DFT results

Q: What does r2SCAN+rVV10 shifted to the HSE06 gap give for Na3SrEu2BiSb2 (Amm2)?
A: The index of refraction along a at a wavelength of 589 nm is 3.00, the n (E ∥ b, λ = 589 nm) is 3.36 and the refractive index along the c axis at 589 nm is 3.14.

Q: What does r2SCAN+rVV10 shifted to the HSE06 gap give for Cs2Hg2GeBr4 (I4/mmm)?
A: The ordinary refractive index at 589 nm is 2.57 and the refractive index along the c axis at 589 nm is 1.26.

Q: What does r2SCAN+U shifted to the HSE06 gap give for Cr2PaTiO8 (I-4m2)?
A: The ordinary refractive index at 589 nm is 2.55 and the refractive index along the c axis at 589 nm is 2.74.

Task: estimate the r2SCAN shifted to the HSE06 gap result for BaCrPuN4 (P-1).
Answer: 589 nm index of refraction with vibration direction nearly normal to (001) 2.67, index of refraction at 589 nm approximately perpendicular to the bc-plane 3.14 and refractive index at 589 nm in a direction 8° from the b axis 3.57

Task: estimate the r2SCAN+rVV10 shifted to the HSE06 gap result for Bi2Se3 (P-3m1).
Answer: ordinary refractive index at 589 nm 5.72 and refractive index along the c axis at 589 nm 4.70

Task: estimate the r2SCAN+U shifted to the HSE06 gap result for NaAlCrF6 (Imma).
Answer: index of refraction along a at a wavelength of 589 nm 1.39, n (E ∥ b, λ = 589 nm) 1.42 and refractive index along the c axis at 589 nm 1.39

Q: What does r2SCAN+U shifted to the HSE06 gap give for Sr4FeSbO8 (Cmmm)?
A: The index of refraction along a at a wavelength of 589 nm is 1.94, the n (E ∥ b, λ = 589 nm) is 1.99 and the refractive index along the c axis at 589 nm is 1.94.

Q: What does r2SCAN+U+rVV10 shifted to the HSE06 gap give for Rb3NaTi2Cl9 (Cm)?
A: The n (E ∥ b, λ = 589 nm) is 1.66, the refractive index n for 589 nm light polarised at 11° to the c axis is 1.68 and the real part of the refractive index at 589 nm with the electric field 11° off the a axis is 1.71.

Q: What does r2SCAN+rVV10 shifted to the HSE06 gap give for In2SnI2Cl2 (Immm)?
A: The index of refraction along a at a wavelength of 589 nm is 2.70, the n (E ∥ b, λ = 589 nm) is 2.72 and the refractive index along the c axis at 589 nm is 3.64.

Task: estimate the r2SCAN shifted to the HSE06 gap result for BaLa2O4 (C2/c).
Answer: refractive index n for 589 nm light polarised at 14° to the c axis 1.95, n (E ∥ b, λ = 589 nm) 1.96 and real part of the refractive index at 589 nm with the electric field 14° off the a axis 1.97

Task: estimate the r2SCAN+rVV10 shifted to the HSE06 gap result for CuTeSeCl (P2_1/c).
Answer: n (E ∥ b, λ = 589 nm) 3.19, refractive index n for 589 nm light polarised at 14° to the c axis 3.26 and real part of the refractive index at 589 nm with the electric field 14° off the a axis 3.90

Task: estimate the r2SCAN shifted to the HSE06 gap result for CuMg2V2O8 (P2_1/c).
Answer: real part of the refractive index at 589 nm with the electric field 36° off the a axis 1.97, n (E ∥ b, λ = 589 nm) 2.07 and refractive index n for 589 nm light polarised at 10° to the c axis 2.11

Task: estimate the r2SCAN+U+rVV10 shifted to the HSE06 gap result for Ti6CBr12 (P-1).
Answer: refractive index n for 589 nm light polarised at 22° to the c axis 2.70, refractive index at 589 nm in a direction 63° from the b axis 2.82 and refractive index at 589 nm in a direction 37° from the b axis 3.16

Task: estimate the r2SCAN+rVV10 shifted to the HSE06 gap result for C2H8N4O6Zn (P-1).
Answer: refractive index at 589 nm in a direction 24° from the b axis 1.46, refractive index at 589 nm in a direction 67° from the b axis 1.68 and real part of the refractive index at 589 nm with the electric field 33° off the a axis 1.70

Task: estimate the r2SCAN+U shifted to the HSE06 gap result for Sr2FeInO5 (Cmc2_1).
Answer: index of refraction along a at a wavelength of 589 nm 2.04, n (E ∥ b, λ = 589 nm) 2.01 and refractive index along the c axis at 589 nm 2.00

Task: estimate the r2SCAN+rVV10 shifted to the HSE06 gap result for GaAlSe3 (Cmc2_1).
Answer: index of refraction along a at a wavelength of 589 nm 2.82, n (E ∥ b, λ = 589 nm) 2.70 and refractive index along the c axis at 589 nm 2.96